First-principles data

Formula, Symmetry, Theory, Result
Pd14InSb, P4/mmm, r2SCAN, Pd 4d PDOS at E_F (states/eV/Pd atom) 0.89; In 5s PDOS at E_F (states/eV/In atom) 0.046; In 5p PDOS at E_F (states/eV/In atom) 0.18; Sb 5s PDOS at E_F (states/eV/Sb atom) 0.12; Sb 5p PDOS at E_F (states/eV/Sb atom) 0.31
Sc3Zr2S8, C2/m, r2SCAN, Sc 3d PDOS at E_F (states/eV/Sc atom) 0.30; Zr 4d PDOS at E_F (states/eV/Zr atom) 0.73; S 3p PDOS at E_F (states/eV/S atom) 0.042
ZrCd3, Pm-3m, r2SCAN, Zr 4d PDOS at E_F (states/eV/Zr atom) 2.12; Cd 4d PDOS at E_F (states/eV/Cd atom) 0.015
NbPt6In, "P4/mmm, No. 123", r2SCAN, Nb 4d PDOS at E_F (states/eV/Nb atom) 0.084; Pt 5d PDOS at E_F (states/eV/Pt atom) 0.16; In 5s PDOS at E_F (states/eV/In atom) 0.008; In 5p PDOS at E_F (states/eV/In atom) 0.10
BaScBi, "I4/mmm, No. 139", r²SCAN+rVV10, Ba 5d PDOS at E_F (states/eV/Ba atom) 0.82; Sc 3d PDOS at E_F (states/eV/Sc atom) 0.87; Bi 6s PDOS at E_F (states/eV/Bi atom) 0.009; Bi 6p PDOS at E_F (states/eV/Bi atom) 0.056
SrYRh6B4, "Pmmm, No. 47", r2SCAN, Sr 4d PDOS at E_F (states/eV/Sr atom) 0.27; Y 4d PDOS at E_F (states/eV/Y atom) 0.75; Rh 4d PDOS at E_F (states/eV/Rh atom) 0.31; B 2p PDOS at E_F (states/eV/B atom) 0.17
ZrTiPd2Cu2In2, "P-4m2, No. 115", r2SCAN, Zr 4d PDOS at E_F (states/eV/Zr atom) 0.85; Ti 3d PDOS at E_F (states/eV/Ti atom) 1.15; Pd 4d PDOS at E_F (states/eV/Pd atom) 0.16; Cu 3d PDOS at E_F (states/eV/Cu atom) 0.14; In 5s PDOS at E_F (states/eV/In atom) 0.014; In 5p PDOS at E_F (states/eV/In atom) 0.24
Rh4Zn, "I4/m, No. 87", r2SCAN, Rh 4d PDOS at E_F (states/eV/Rh atom) 1.05; Zn 3d PDOS at E_F (states/eV/Zn atom) 0.025
La2Sc2Si2O, "I4/mmm, No. 139", r2SCAN, La 5d PDOS at E_F (states/eV/La atom) 0.45; La 4f PDOS at E_F (states/eV/La atom) 0.075; Sc 3d PDOS at E_F (states/eV/Sc atom) 0.65; Si 3p PDOS at E_F (states/eV/Si atom) 0.15; O 2p PDOS at E_F (states/eV/O atom) 0.028
Y2IrCu, "P4/mmm, No. 123", r2SCAN, Y 4d PDOS at E_F (states/eV/Y atom) 0.62; Ir 5d PDOS at E_F (states/eV/Ir atom) 0.34; Cu 3d PDOS at E_F (states/eV/Cu atom) 0.12
EuCrPoO6, "P-31c, No. 163", r2SCAN, Eu 5d PDOS at E_F (states/eV/Eu atom) 0.014; Eu 4f PDOS at E_F (states/eV/Eu atom) 1.50; Cr 3d PDOS at E_F (states/eV/Cr atom) 0.58; Po 6p PDOS at E_F (states/eV/Po atom) 0.010; O 2p PDOS at E_F (states/eV/O atom) 0.074
CrCoRh2, "Pmmm, No. 47", r2SCAN, Cr 3d PDOS at E_F (states/eV/Cr atom) 0.74; Co 3d PDOS at E_F (states/eV/Co atom) 0.74; Rh 4d PDOS at E_F (states/eV/Rh atom) 0.66